Calculated properties

| Formula | Symmetry | Theory | Density of states at the Fermi level with spin-orbit coupling [per eV per atom] | Cohesive energy per atom with spin-orbit coupling (SOC) [eV per atom] |
|---|---|---|---|---|
| Mn2CoPt | P4/mmm | r2SCAN | 0.43 | 4.48 |